Simulation summary

Crystal & Space group & Functional & net magnetic moment μ [Bohr magnetons per atom] \\
\hline
Co3Ni & P2/m & r²SCAN & 1.47 \\